Relaxed structures from a DFT study of a Ga vacancy near the interface of Al2O3 on In0.5Ga0.5As(110)

They can include metastable forms and reference structures, such as a clean host or a free molecule. Learned potentials proposed many of the starting structures, and made any amorphous part.

A periodic cell (Al60As54Ga29H4In24O90, charge +2, net moment 1 μB), relaxed in r2SCAN:
261
Lattice="11.849 0 0 0 12.4576 0 0.4713 -0.3127 30.4117" pbc="T T T"
As 7.346 8.221 0.145
As 1.572 3.987 0.172
As 1.631 8.083 0.259
As 7.828 4.106 0.411
As 1.546 12.257 0.364
Ga 3.061 5.982 0.482
Ga 9.089 1.873 0.604
Ga 8.895 6.429 0.636
Ga 8.906 10.031 0.68
As 7.717 12.258 0.791
Ga 2.657 1.922 0.852
Ga 2.696 10.166 0.86
H 8.495 12.272 2.092
In 0.167 4.007 2.381
In 6.086 4.019 2.438
In 6.032 8.081 2.418
In 0.213 8.106 2.455
In 0.107 12.224 2.546
As 4.394 1.988 2.598
As 4.397 6.034 2.577
As 10.387 6.09 2.568
As 4.375 10.123 2.643
As 10.374 10.126 2.647
As 10.432 1.914 2.656
In 5.803 12.276 2.663
As 7.584 3.934 4.61
As 1.632 3.951 4.596
Ga 3.068 5.977 4.645
Ga 8.964 6.008 4.62
As 1.684 8.057 4.639
As 7.559 8.069 4.579
Ga 8.921 10.135 4.647
Ga 8.934 1.841 4.658
Ga 3.014 1.884 4.686
Ga 3.013 10.14 4.711
As 1.668 12.238 4.672
As 7.532 12.23 4.671
In 5.989 3.885 6.704
In 11.882 3.886 6.674
As 4.379 5.957 6.731
As 10.278 5.966 6.721
In 5.974 8.03 6.668
In 11.88 8.04 6.669
As 10.284 10.132 6.709
In 11.891 12.207 6.727
As 4.363 1.831 6.772
As 10.268 1.817 6.76
As 4.386 10.123 6.76
In 5.966 12.211 6.769
Ga 2.969 1.784 8.834
As 7.532 3.844 8.836
As 1.591 3.85 8.791
Ga 2.972 5.916 8.76
Ga 8.907 5.914 8.794
As 1.617 8.007 8.761
As 7.555 8.004 8.765
Ga 2.98 10.085 8.792
Ga 8.914 10.085 8.762
As 1.609 12.167 8.834
Ga 8.906 1.776 8.854
As 7.546 12.16 8.857
As 4.328 5.88 10.818
In 5.924 7.95 10.814
In 11.851 7.954 10.818
As 10.28 10.059 10.812
As 4.296 1.733 10.949
In 5.916 3.793 10.918
In 11.862 3.782 10.892
As 10.267 5.872 10.873
As 4.338 10.04 10.855
In 5.907 12.142 10.909
In 11.881 12.14 10.934
As 10.237 1.733 10.973
Ga 8.836 10.052 12.789
Ga 2.955 5.806 12.851
Ga 8.878 5.876 12.924
As 1.558 7.894 12.91
As 7.516 7.946 12.89
Ga 2.916 9.969 12.865
As 1.629 3.726 12.963
As 7.501 3.826 13.037
As 7.515 12.142 13.012
Ga 3.002 1.643 13.088
Ga 8.879 1.773 13.078
As 1.561 12.029 13.069
As 4.247 5.752 14.93
In 5.841 7.763 14.881
In 11.711 7.93 14.921
As 4.225 9.817 14.944
As 10.013 9.934 14.897
As 10.248 5.787 14.981
In 5.875 11.799 15.028
As 10.437 1.706 15.11
In 12.026 3.844 15.129
As 4.467 1.64 15.211
In 5.988 3.741 15.186
In 11.758 11.932 15.179
As 8.115 9.914 16.475
Ga 2.586 6.308 16.673
Ga 2.641 9.867 16.822
As 1.722 12.192 17.022
Ga 2.859 1.944 17.081
Ga 8.98 5.82 17.091
As 7.22 7.653 17.121
As 7.941 3.552 17.168
As 1.007 8.091 17.169
As 1.571 4.158 17.321
Ga 9.964 2.005 17.486
H 3.551 9.48 18.113
O 3.634 6.735 18.216
O 10.638 10.36 18.237
O 11.038 3.102 18.529
H 7.284 3.583 18.528
Al 9.23 9.532 18.629
O 3.424 1.57 18.933
O 10.008 5.738 18.851
O 10.428 0.787 18.971
O 5.123 4.211 19.104
Al 11.441 4.727 19.238
Al 11.009 11.602 19.318
Al 2.138 0.216 19.405
Al 3.983 5.486 19.378
Al 3.946 8.099 19.352
O 5.304 9.25 19.53
O 5.856 12.043 19.547
O 8.783 8.041 19.562
Al 7.027 8.732 19.728
O 7.934 10.292 19.69
O 0.785 11.507 19.919
Al 11.233 2.08 20.045
Al 4.129 2.848 19.965
O 2.92 4.305 20.191
Al 9.034 6.432 20.178
Al 4.857 10.843 20.227
O 3.143 11.269 20.153
O 1.147 1.597 20.273
O 2.458 8.443 20.324
Al 6.375 4.204 20.396
O 0.754 5.826 20.368
O 4.723 6.772 20.358
O 6.042 2.481 20.494
O 7.442 5.644 20.472
Al 1.731 10.114 20.508
Al 6.314 0.776 20.646
O 11.814 8.939 20.648
O 10.925 3.814 20.789
Al 0.959 7.538 20.885
O 10.212 11.115 20.887
Al 8.484 11.273 21.03
O 8.038 0.57 21.091
O 6.866 8.162 21.441
Al 1.796 4.795 21.461
O 3.631 2.325 21.643
Al 6.016 6.551 21.562
O 10.659 1.364 21.661
Al 1.947 1.981 21.78
O 9.857 6.22 21.803
O 5.546 4.739 21.871
Al 11.311 10.128 21.941
O 5.287 0.524 22.024
O 5.112 10.367 21.993
Al 8.978 1.548 22.206
Al 10.143 4.444 22.23
O 1.323 10.237 22.233
O 1.23 3.412 22.481
O 8.72 3.304 22.58
Al 6.552 9.478 22.604
O 7.878 10.666 22.555
O 2.742 5.623 22.678
O 0.648 7.169 22.692
O 1.498 0.685 22.912
Al 11.549 0.563 22.971
Al 4.907 2.083 22.951
Al 10.717 7.341 22.993
O 5.251 6.794 23.125
O 10.513 9.059 23.131
Al 4.773 11.718 23.155
Al 4.445 5.194 23.319
O 11.122 11.423 23.363
O 9 0.638 23.739
O 11.134 4.572 23.673
Al 2.024 9.804 23.739
O 6.484 2.045 23.889
Al 2.04 6.754 23.907
O 2.941 8.316 23.854
O 4.357 3.559 23.994
O 4.133 0.868 24.127
Al 7.591 3.395 24.112
O 3.299 10.999 24.134
Al 0.554 3.207 24.213
O 6.167 8.893 24.2
Al 7.949 11.649 24.2
O 6.201 11.749 24.168
O 11.324 1.755 24.265
Al 4.586 7.809 24.389
Al 2.391 0.741 24.458
O 10.185 6.895 24.609
Al 10.762 10.188 24.601
O 6.916 4.851 24.664
O 2.121 2.419 24.923
O 3.692 6.154 24.898
O 0.747 9.797 24.937
O 8.912 10.4 25.003
Al 9.765 1.529 25.113
Al 11.273 5.497 25.226
Al 5.875 0.686 25.289
O 8.868 3.039 25.316
O 0.971 6.52 25.38
Al 3.756 2.96 25.535
O 12.123 3.987 25.793
O 7.604 0.368 25.902
Al 6.594 8.636 25.907
Al 3.36 11.142 25.942
O 2.126 -0.042 26.008
O 7.562 7.13 26.049
Al 9.311 7.161 26.139
O 4.862 8.302 26.131
Al 6.884 5.436 26.291
O 4.979 1.905 26.351
O 10.818 10.398 26.413
O 4.94 11.626 26.355
Al 3.843 5.751 26.636
O 3.037 4.135 26.71
O 10.241 5.771 26.729
O 10.152 1.51 26.806
O 2.564 9.845 26.831
Al 0.697 10.035 26.774
Al 9.023 10.193 26.808
O 7.158 9.93 26.96
Al 9.005 3.147 27.111
O 5.424 5.571 27.117
Al 1.23 6.911 27.137
Al 1.36 3.779 27.172
O 9.474 8.462 27.309
O 2.942 7.084 27.439
O 7.773 4.415 27.469
Al 3.775 8.686 27.505
O 12.204 8.365 27.613
Al 7.893 0.394 27.652
Al 1.791 0.454 27.746
Al 5.77 10.841 27.727
O 0.967 2.094 27.755
O 0.784 5.352 27.932
O 0.545 11.593 27.941
O 9.099 11.578 27.978
Al 4.946 1.314 28.106
Al 11.114 1.953 28.204
O 8.038 2.057 28.152
O 6.282 -0.018 28.343
O 10.415 3.595 28.273
Al 10.89 5.294 28.311
O 3.368 0.68 28.364
O 4.752 9.683 28.512
Al 10.702 8.324 28.622
Al 6.974 3.389 28.798
Al 10.758 11.564 28.752
O 5.445 2.684 29.015
O 10.538 6.664 29.351
O 10.717 0.806 29.475
O 10.6 9.891 29.487
H 4.575 5.727 29.732

A periodic cell (Al60As54Ga29H4In24O90, charge +3), relaxed in r2SCAN:
261
Lattice="11.849 0 0 0 12.4576 0 0.4713 -0.3127 30.4117" pbc="T T T"
As 1.611 4.036 0.159
As 7.349 8.253 0.158
As 1.663 8.13 0.254
As 1.592 12.32 0.346
As 7.826 4.15 0.432
Ga 3.097 6.03 0.481
Ga 9.085 1.906 0.616
Ga 8.9 6.46 0.643
Ga 8.914 10.047 0.69
Ga 2.728 10.216 0.842
As 7.725 12.284 0.793
Ga 2.707 1.982 0.851
H 8.52 12.305 2.083
In 0.192 4.054 2.364
In 6.045 8.129 2.429
In 0.241 8.152 2.443
In 6.105 4.074 2.458
In 0.14 12.274 2.524
As 4.425 2.038 2.609
As 4.414 6.086 2.587
As 10.412 6.139 2.562
As 4.394 10.178 2.643
As 10.401 10.177 2.645
As 10.458 1.96 2.65
In 5.83 12.321 2.672
As 1.656 4.001 4.586
As 7.617 3.988 4.615
Ga 3.088 6.025 4.647
Ga 8.996 6.058 4.614
As 1.708 8.112 4.638
As 7.587 8.122 4.581
Ga 8.953 10.182 4.647
Ga 3.041 1.932 4.685
Ga 8.969 1.891 4.655
Ga 3.039 10.191 4.71
As 1.694 12.29 4.658
As 7.565 12.283 4.671
In 6.023 3.943 6.702
In 11.914 3.944 6.669
As 4.41 6.016 6.731
As 10.309 6.027 6.715
In 6.006 8.086 6.67
In 11.91 8.096 6.666
As 10.315 10.192 6.711
In 11.926 12.262 6.717
As 4.396 1.891 6.767
As 10.306 1.874 6.751
As 4.419 10.182 6.76
In 6.002 12.267 6.77
Ga 3.003 1.843 8.828
Ga 8.948 1.836 8.843
As 1.626 3.91 8.784
As 7.573 3.906 8.829
Ga 3.009 5.971 8.761
Ga 8.949 5.972 8.789
As 1.652 8.063 8.757
As 7.589 8.06 8.77
Ga 3.016 10.137 8.793
Ga 8.946 10.134 8.756
As 1.649 12.223 8.816
As 7.591 12.22 8.847
As 4.367 5.94 10.82
In 5.964 8.007 10.823
In 11.896 8.011 10.815
As 10.323 10.117 10.807
As 4.338 1.799 10.929
In 5.959 3.855 10.906
In 11.921 3.851 10.904
As 10.305 5.933 10.876
As 4.379 10.097 10.854
In 5.937 12.202 10.891
In 11.918 12.202 10.906
As 10.29 1.802 10.957
Ga 8.839 10.12 12.744
Ga 3.029 5.878 12.879
Ga 8.898 5.926 12.918
As 1.607 7.962 12.916
As 7.543 8.007 12.91
Ga 2.981 10.026 12.878
Ga 8.895 1.821 13.028
As 1.711 3.782 12.97
As 7.523 3.875 13.032
As 1.644 12.098 13.011
As 7.533 12.203 12.971
Ga 3.094 1.694 13.092
In 11.711 8.009 14.883
As 10.052 10.052 14.854
As 4.346 5.819 14.96
As 10.292 5.843 14.959
In 5.917 7.872 14.959
As 4.267 9.901 14.977
In 11.809 12.035 15.042
As 10.443 1.772 15.074
In 12.056 3.89 15.098
As 4.562 1.578 15.207
In 6.003 3.74 15.182
In 6.134 11.726 15.168
Ga 2.601 6.305 16.635
As 8.371 10.228 16.604
Ga 2.632 9.87 16.811
Ga 2.893 1.927 17.018
As 1.678 12.197 17.003
As 7.966 3.631 17.144
Ga 9.057 5.899 17.087
As 7.462 7.919 17.113
As 1.008 8.081 17.13
As 1.599 4.144 17.296
Ga 9.982 2.01 17.455
O 3.583 6.728 18.223
H 3.484 9.504 18.17
O 10.602 10.093 18.291
O 11.094 3.017 18.54
H 7.279 3.664 18.491
O 10.444 0.699 18.923
O 3.443 1.525 18.906
O 10.011 5.622 18.868
O 5.028 4.196 19.105
Al 11.047 11.511 19.147
Al 11.46 4.648 19.248
Al 2.153 0.233 19.355
Al 3.87 5.457 19.388
Al 3.885 8.086 19.351
O 5.301 9.197 19.523
Al 7.109 8.608 19.608
Al 9.84 9.247 19.602
O 8.124 10.043 19.599
O 8.817 7.807 19.747
O 0.816 11.389 19.857
O 6.31 11.765 19.922
Al 11.238 1.983 20.042
Al 4.057 2.82 19.969
O 2.834 4.247 20.211
Al 9.016 6.192 20.245
O 3.27 11.343 20.174
O 1.155 1.508 20.282
O 2.294 8.476 20.267
Al 4.959 10.754 20.318
O 5.967 2.428 20.423
Al 6.284 4.151 20.378
O 0.712 5.786 20.384
O 4.581 6.745 20.397
O 7.375 5.535 20.474
Al 1.922 10.214 20.535
O 11.294 8.649 20.676
O 10.114 10.933 20.74
Al 6.354 0.797 20.764
O 10.928 3.729 20.802
Al 8.226 11.311 20.765
Al 0.814 7.519 20.868
O 8.095 0.65 21.07
O 6.795 8.084 21.367
Al 1.731 4.738 21.504
Al 5.935 6.499 21.538
O 10.692 1.28 21.666
O 3.589 2.266 21.651
Al 1.906 1.913 21.818
O 5.456 4.68 21.858
O 9.832 6.079 21.863
Al 11.202 10.08 21.95
O 5.263 0.495 22.053
O 1.224 10.051 22.148
O 5.05 10.299 22.07
Al 9.032 1.528 22.23
Al 10.18 4.346 22.28
O 7.807 10.616 22.375
O 1.183 3.334 22.521
Al 6.52 9.368 22.541
O 8.739 3.258 22.615
O 2.685 5.572 22.705
O 0.605 7.165 22.679
O 1.451 0.614 22.953
Al 4.848 2.063 22.985
Al 10.665 7.286 22.991
Al 11.502 0.528 23.052
O 5.217 6.753 23.118
O 10.451 9.008 23.168
Al 4.785 11.694 23.226
Al 4.395 5.158 23.334
O 11.073 11.354 23.297
O 8.963 0.55 23.701
O 11.146 4.506 23.725
Al 1.986 9.761 23.712
O 2.917 8.286 23.829
O 6.466 2.049 23.881
Al 2.003 6.729 23.907
O 4.306 3.524 24.012
Al 7.981 11.5 23.958
O 4.111 0.828 24.137
Al 7.587 3.397 24.126
O 3.248 10.976 24.118
O 6.185 8.855 24.17
O 6.274 11.775 24.183
O 11.203 1.68 24.346
Al 0.487 3.115 24.295
Al 4.565 7.776 24.383
Al 2.375 0.683 24.483
O 10.167 6.838 24.617
Al 10.744 10.146 24.595
O 6.88 4.84 24.664
O 3.67 6.134 24.903
O 0.722 9.785 24.913
O 2.088 2.354 24.953
O 8.891 10.381 24.956
Al 9.532 1.388 25.219
Al 6.005 0.743 25.282
O 8.831 3.023 25.347
Al 11.267 5.458 25.259
O 0.952 6.503 25.386
Al 3.726 2.915 25.559
O 7.734 0.551 25.949
O 12.113 3.954 25.854
Al 6.591 8.62 25.888
Al 3.357 11.112 25.949
O 2.101 -0.096 26.027
O 7.553 7.114 26.052
Al 9.303 7.139 26.147
O 4.853 8.303 26.105
O 5.011 1.893 26.336
Al 6.867 5.423 26.296
O 4.951 11.583 26.316
O 10.799 10.409 26.38
Al 3.825 5.723 26.641
O 3.026 4.103 26.728
O 10.235 5.76 26.757
O 2.548 9.812 26.82
Al 0.682 10.037 26.767
Al 9.006 10.2 26.784
O 10.116 1.516 26.868
O 7.16 9.925 26.927
Al 9.006 3.151 27.149
O 5.407 5.571 27.121
Al 1.221 6.913 27.141
Al 1.355 3.767 27.234
O 9.471 8.467 27.291
O 2.936 7.071 27.434
O 7.757 4.413 27.483
Al 3.775 8.669 27.496
O 12.187 8.368 27.603
Al 7.931 0.431 27.716
Al 5.776 10.831 27.7
Al 1.783 0.427 27.771
O 0.965 2.071 27.795
O 0.784 5.362 27.956
O 0.527 11.567 27.954
O 9.098 11.566 27.983
Al 4.959 1.308 28.091
Al 11.108 1.952 28.236
O 6.295 -0.022 28.305
O 3.385 0.661 28.319
O 8.057 2.083 28.253
O 10.423 3.601 28.316
Al 10.892 5.299 28.339
O 4.757 9.674 28.492
Al 10.687 8.33 28.616
Al 6.961 3.408 28.83
Al 10.749 11.562 28.777
O 5.436 2.675 29.017
O 10.533 6.679 29.363
O 10.716 0.798 29.505
O 10.596 9.887 29.497
H 4.623 5.776 29.742

A periodic cell (Al60As54Ga29H4In24O90, net moment 1 μB), relaxed in r2SCAN:
261
Lattice="11.849 0 0 0 12.4576 0 0.4713 -0.3127 30.4117" pbc="T T T"
As 1.641 4.155 0.146
As 1.605 8.262 0.197
As 7.349 8.281 0.185
As 1.62 0.008 0.309
As 7.798 4.16 0.424
Ga 3.078 6.226 0.496
Ga 9.056 1.917 0.643
Ga 8.885 6.468 0.657
Ga 8.934 10.041 0.726
Ga 2.711 10.326 0.832
As 7.715 12.296 0.789
Ga 2.748 2.125 0.868
H 8.521 12.31 2.072
In 0.211 4.165 2.359
In 6.102 4.205 2.5
In 6.048 8.247 2.476
In 0.261 8.252 2.456
In 0.156 12.395 2.497
As 10.471 2.067 2.629
As 4.442 2.155 2.629
As 4.417 6.205 2.595
As 10.42 6.232 2.567
As 4.388 10.292 2.618
In 5.829 -0.024 2.684
As 10.434 10.277 2.651
As 1.713 -0.012 4.631
As 1.676 4.168 4.586
As 7.644 4.155 4.631
Ga 9.02 6.233 4.65
As 7.618 8.289 4.603
As 7.591 -0.009 4.657
Ga 3.048 2.104 4.702
Ga 8.986 2.069 4.652
Ga 3.11 6.205 4.68
As 1.717 8.264 4.651
Ga 3.052 10.351 4.705
Ga 8.982 10.36 4.672
In 11.95 0.009 6.701
As 10.34 2.078 6.731
In 6.05 4.157 6.735
In 11.94 4.159 6.681
As 10.341 6.23 6.747
In 6.049 8.291 6.717
In 11.94 8.301 6.715
As 4.446 10.37 6.738
As 10.347 10.388 6.736
In 6.023 0.009 6.755
As 4.427 2.091 6.764
As 4.441 6.223 6.757
As 1.703 0.013 8.778
As 7.622 0.012 8.818
Ga 3.033 2.117 8.824
Ga 8.982 2.093 8.821
As 1.672 4.185 8.786
Ga 8.999 6.234 8.848
Ga 3.052 6.256 8.805
As 1.664 8.317 8.819
As 7.636 8.309 8.818
Ga 3.052 10.375 8.78
Ga 8.991 10.395 8.816
As 7.614 4.168 8.851
In 5.943 0.04 10.832
As 4.421 10.365 10.824
In 11.959 0.017 10.858
As 4.394 2.129 10.904
As 10.361 2.099 10.885
In 6.006 4.199 10.945
In 11.968 4.16 10.905
As 10.362 6.239 10.941
As 4.391 6.276 10.884
In 6.044 8.311 10.909
As 10.348 10.398 10.89
In 11.969 8.323 10.961
As 1.783 -0.032 12.889
As 7.541 0.129 12.872
Ga 3.007 6.278 12.937
Ga 3.087 10.307 12.898
Ga 8.877 10.526 12.878
Ga 3.127 2.056 13.046
Ga 8.988 2.129 12.957
As 1.749 4.15 12.976
As 7.602 4.198 13.05
Ga 8.985 6.267 13.023
As 7.631 8.343 13.015
As 1.553 8.353 13.155
In 11.876 0.06 14.782
As 4.584 10.408 14.855
As 10.451 2.202 14.976
As 4.376 6.15 14.987
In 12.038 4.253 15.066
As 10.349 6.292 15.132
In 5.989 8.22 15.077
As 9.981 10.733 15.058
In 6.343 -0.063 15.2
As 4.49 1.944 15.188
In 6.013 4.043 15.169
In 11.627 8.622 15.348
Ga 2.629 6.499 16.69
Ga 3.072 10.441 16.742
As 8.448 11.747 16.778
As 1.561 -0.041 16.915
Ga 2.8 2.045 17.029
As 7.934 3.455 17.052
Ga 8.967 5.681 17.094
As 1.495 8.58 17.236
Ga 9.769 1.551 17.333
As 1.522 4.303 17.325
As 7.157 7.358 17.324
H 4.077 10.633 17.958
O 3.576 6.635 18.346
O 10.562 9.843 18.279
O 10.936 2.754 18.448
H 7.221 3.687 18.383
O 3.41 1.435 18.888
O 9.956 5.426 18.867
O 10.459 0.443 18.996
O 4.987 4.041 19.127
Al 11.38 4.383 19.11
Al 11.014 11.267 19.108
Al 2.115 0.12 19.288
Al 3.797 5.262 19.399
Al 3.874 7.825 19.609
Al 7.051 8.378 19.608
O 5.168 9.008 19.552
Al 9.774 9.059 19.591
O 8.041 9.825 19.573
O 0.806 11.209 19.748
O 8.789 7.619 19.815
O 6.283 11.595 19.927
Al 11.202 1.773 19.967
Al 4.038 2.656 19.988
O 2.786 4.053 20.235
Al 4.882 10.62 20.247
O 3.21 11.259 20.231
O 1.131 1.345 20.275
Al 9.005 5.997 20.252
O 5.955 2.256 20.386
Al 6.262 3.975 20.371
O 0.707 5.662 20.418
O 2.312 8.337 20.389
O 7.36 5.348 20.545
O 4.531 6.464 20.534
Al 1.885 10.09 20.524
O 10.951 3.554 20.745
O 11.273 8.472 20.695
O 10.053 10.712 20.717
Al 8.163 11.127 20.697
Al 6.34 0.637 20.754
Al 0.795 7.363 20.907
O 8.077 0.471 21.055
O 6.715 7.901 21.375
Al 1.668 4.58 21.499
Al 5.957 6.271 21.601
O 10.683 1.134 21.667
O 3.569 2.108 21.672
Al 1.878 1.754 21.804
O 5.455 4.446 21.905
O 9.829 5.894 21.866
Al 11.15 9.909 21.934
O 5.006 10.176 22.036
O 5.269 0.373 22.064
O 1.173 9.943 22.139
Al 9.022 1.355 22.203
Al 10.211 4.16 22.24
O 7.763 10.447 22.337
O 1.154 3.166 22.533
Al 6.456 9.225 22.506
O 8.748 3.09 22.589
O 2.635 5.406 22.715
O 0.577 7.036 22.718
Al 11.484 0.377 23.045
O 1.431 0.463 22.96
Al 4.837 1.935 22.994
Al 10.633 7.128 22.982
O 5.217 6.548 23.172
O 10.412 8.85 23.173
Al 4.768 11.56 23.209
Al 4.334 4.987 23.329
O 11.02 11.206 23.271
O 8.927 0.401 23.693
O 11.129 4.344 23.722
Al 1.962 9.628 23.689
O 2.895 8.146 23.806
O 6.455 1.923 23.887
Al 1.969 6.585 23.913
Al 7.962 11.336 23.9
O 4.28 3.38 24.047
O 4.098 0.688 24.141
Al 7.601 3.257 24.096
O 6.129 8.719 24.146
O 3.227 10.84 24.113
O 6.266 11.638 24.17
Al 0.466 2.957 24.305
O 11.184 1.514 24.357
Al 4.53 7.619 24.384
Al 2.357 0.539 24.485
O 6.939 4.719 24.633
O 10.133 6.684 24.61
Al 10.718 10.006 24.575
O 3.601 5.999 24.906
O 0.701 9.654 24.895
O 8.858 10.237 24.933
O 2.068 2.207 24.967
Al 9.499 1.235 25.219
Al 6.001 0.611 25.27
O 8.829 2.883 25.334
Al 11.236 5.309 25.257
O 0.912 6.368 25.391
Al 3.698 2.768 25.586
O 12.091 3.812 25.862
Al 6.56 8.498 25.865
Al 3.339 10.988 25.948
O 2.066 -0.238 26.03
O 7.722 0.442 25.959
O 7.529 6.997 26.042
Al 9.281 7.016 26.14
O 4.827 8.156 26.103
O 5.018 1.772 26.331
Al 6.86 5.292 26.26
O 10.774 10.305 26.348
O 4.942 11.453 26.292
Al 3.786 5.589 26.638
O 2.995 3.968 26.744
Al 0.658 9.928 26.749
O 10.199 5.63 26.756
O 2.528 9.682 26.808
Al 8.985 10.084 26.764
O 10.092 1.389 26.87
O 7.139 9.801 26.902
Al 8.991 3.026 27.137
O 5.383 5.413 27.06
Al 1.185 6.8 27.135
Al 1.322 3.651 27.26
O 9.454 8.355 27.273
O 2.905 6.942 27.431
O 7.741 4.291 27.46
Al 3.748 8.542 27.5
O 12.152 8.261 27.574
Al 7.926 0.323 27.724
Al 5.765 10.715 27.68
Al 1.766 0.294 27.808
O 0.95 1.951 27.815
O 0.74 5.257 27.948
O 0.503 11.435 27.95
O 9.081 11.444 27.968
Al 4.966 1.194 28.082
O 3.399 0.531 28.242
Al 11.09 1.832 28.235
O 6.287 -0.142 28.294
O 8.045 1.976 28.266
O 10.407 3.484 28.306
Al 10.852 5.191 28.347
O 4.745 9.561 28.465
Al 10.666 8.239 28.614
Al 6.953 3.313 28.834
Al 10.728 11.463 28.78
O 5.431 2.563 29.014
O 10.503 6.591 29.348
O 10.698 0.689 29.499
O 10.584 9.797 29.49
H 4.627 5.924 29.766
